(111) slab in vacuum with 5 cation layers cleaved from bulk cubic ZrO2 (space group P-43m), with 2 × (O replaced by 2 F) on each face per 45 Å² cell | r2SCAN+rVV10 (remark: not checked against measurements; the film left that phase as it relaxed, and what it became depends on the search) | mean F–cation distance for F atoms bonded to 1 cation at the surface: 1.89 Å | mean QTAIM charge of surface fluorine bonded to 1 cation: -0.66 e | avg. bond length of surface F (CN = 3): 2.33 Å | average Bader charge of 3-fold coordinated surface F: -0.78 e | avg. bond length of surface O (CN = 3): 2.13 Å | average Bader charge of 3-fold coordinated surface O: -1.32 e
Pca2_1 Hf0.5Zr0.5O2 (101) slab in vacuum (6 cation layers), polar axis c, Hf and Zr in alternate planes, with 1 × (F⁻ added on the positive face and O replaced by F on the negative face) per 37 Å² cell | r2SCAN+rVV10 (remark: not checked against measurements) | mean bond length of F bound to 1 cation (at the polarization's positive face): 1.93 Å | mean Bader charge of F bound to 1 cation (at the polarization's positive face): -0.73 e | average bond length of 2-fold coordinated O at the positive polar surface: 2.01 Å | mean Bader charge of 2-coordinate oxygen at the positively polarised face: -1.27 e | average bond length of 3-fold coordinated O at the positive polar surface: 2.13 Å | mean Bader charge of 3-coordinate oxygen at the positively polarised face: -1.31 e
t-HfO2 (101) slab in vacuum (P42/nmc, 5 cation layers), indexed on a 3.6 × 3.6 × 5.2 Å cell, with 1 HF taken up on each face per 45 Å² cell | r2SCAN+rVV10 (remark: not checked against measurements) | mean F–cation distance for F atoms bonded to 1 cation at the surface: 1.94 Å | mean QTAIM charge of surface fluorine bonded to 1 cation: -0.72 e | avg. bond length of surface O (CN = 3): 2.15 Å | average Bader charge of 3-fold coordinated surface O: -1.33 e | avg. bond length of surface O (CN = 4): 2.18 Å | average Bader charge of 4-fold coordinated surface O: -1.32 e
substrate-free alpha-Al2O3 film (R-3c corundum) with (01-12) orientation and 8 layers of cations, indexed on a 4.8 × 4.8 × 13.0 Å cell, with 1 × (O replaced by 2 F) on each face per 24 Å² cell | r2SCAN+rVV10 (remark: not checked against measurements) | mean F–cation distance for F atoms bonded to 1 cation at the surface: 1.66 Å | mean QTAIM charge of surface fluorine bonded to 1 cation: -0.85 e | avg. bond length of surface F (CN = 3): 1.96 Å | average Bader charge of 3-fold coordinated surface F: -0.90 e | avg. bond length of surface O (CN = 3): 1.83 Å | average Bader charge of 3-fold coordinated surface O: -1.63 e
freestanding (001)-oriented brookite (Pbca) TiO2 film 6 cation layers thick, indexed on a 9.2 × 5.4 × 5.1 Å cell, with 5 HF taken up on each face per 50 Å² cell | r2SCAN+rVV10 (remark: not checked against measurements) | mean F–cation distance for F atoms bonded to 1 cation at the surface: 1.82 Å | mean QTAIM charge of surface fluorine bonded to 1 cation: -0.67 e | avg. bond length of surface F (CN = 2): 1.99 Å | average Bader charge of 2-fold coordinated surface F: -0.73 e | avg. bond length of surface O (CN = 2): 1.80 Å | average Bader charge of 2-fold coordinated surface O: -1.03 e